According to PBEsol ΔSCF on r2SCAN+rVV10 geometries, a surface Si atom (bonded to 3 Si, and to Si of the adsorbate; level with the adsorbate-free surface's top heavy atom) beside reacted SiH2 (turned into SiH3 (with H from the slab, on Si)) on Si(111), with one H on each top Si atom (coverage 0.87 per nm²) (remark: its lab check passed, but had no case like this; other products may be lower) has a Si 2p3/2 core-level binding energy (CLBE, from the surface's pre-adsorption vacuum level, aligned to one measured peak) of 104.15 eV and a Si 2p3/2 binding energy shift relative to the substrate peak of 0.03 eV.